First-principles data

PBEsol run on ordered Sn0.5Ge0.5 in P6_3mc finished: G_VRH = 31.82 GPa, VRH Young's modulus = 79.56 GPa, C11 = 99.76 GPa, C12 = 34.81 GPa, C13 = 23.00 GPa, C33 = 116.5 GPa
MS2 run on ordered In0.5Al0.25Ga0.25N in Cm, biaxially strained by +1% in the (100) plane finished: conduction-band effective mass = 0.11 m_e
PBEsol run on MoVS4, sheet, +2% uniaxial strain in its plane, at right angles to a shortest lattice vector finished: lattice parameter a = 3.125 Å, lattice parameter b = 5.559 Å, mean nearest-neighbour distance = 2.355 Å, geometric thickness (center to center of the outermost atoms) = 3.035 Å, shortest Mo nearest-neighbour distance = 2.386 Å, maximum distance from Mo to its first-shell neighbors = 2.396 Å
HSE06@PBE run on ordered Ga0.5Al0.5N in P3m1, biaxially strained by +0.5% in the (0001) plane finished: calculated minimum direct energy gap = 4.064 eV
PBEsol run on B2 HfPt in Pm-3m finished: density of states within about 0.2 eV of the Fermi energy = 0.778 states/eV per atom
PBE run on NbS2, 2D slab, +3% in-plane uniaxial strain perpendicular to the shortest lattice vector finished: mean nearest-neighbour distance = 2.483 Å, geometric thickness (center to center of the outermost atoms) = 3.101 Å, shortest S nearest-neighbour distance = 2.483 Å, maximum distance from S to its first-shell neighbors = 2.507 Å, lateral strain ε_lat (in-plane) = -1.045 %
PBEsol run on VW2Si6 in C2/m finished: formation enthalpy = -0.48 eV/atom
PBE+D3(BJ) run on VBrCl in Cm, at a pressure of 2 GPa finished: net magnetic moment μ = 0.00 Bohr magnetons per atom
WC run on HgGeO3 in R32, biaxially strained by -3% in the (0001) plane finished: average volume per atom = 11.5 A^3/atom
PBEsol run on CuMg4As3 in P-6m2 finished: density of states within about 0.2 eV of the Fermi energy = 0.171 states/eV per atom
PBEsol run on BaPtSb in P-6m2 finished: density of states within about 0.2 eV of the Fermi energy = 0.677 states/eV per atom
PET-OMat-S (machine-learned potential) run on ordered Sn0.5Si1.5GeC in P3m1 (remark: doubtful: it includes the strain energy of another functional's geometry) finished: formation enthalpy = 0.27 eV/atom